First-principles data

DFT (r2SCAN) predicts that Pd$_3$Cu (I4/mmm) has a ⟨q$_{Bader}$⟩(Pd) of -0.10 e and a ⟨q$_{Bader}$⟩(Cu) of 0.29 e.